First-principles data

Q: What does r²SCAN molecular dynamics give for the recoil ejection of SiHCl from the surface of (100) face of silicon, 2×1 reconstructed and covered with one hydrogen per dimer atom, after gaining 2.5 HCl units per square nanometer (7.115 eV center-of-mass recoil of SiHCl along the outward normal, with its Si atom 3.12 Å below the highest atom and 2 Si-Si bonds to the substrate, cell area 1.18 nm², T = 0 K, one trajectory)?
A: The local moment μ(SiHCl) (within atomic spheres, t = 191.17 fs) is 0.00 μ_B.